First-principles data

Formula & Symmetry & Case & Method & Average DOS within approximately ±0.4 eV of the Fermi level [states/eV per atom] \\
\hline
CuNi5Te8 & I-4m2 & neutral N interstitial, 28-atom cell & hybrid DFT (HSE06) & 0.419 \\
CrWNb$_2$C$_2$ & P4mm & neutral Nb$_{\mathrm{W}}$, 24 atoms per supercell & optB88-vdW & 0.502 \\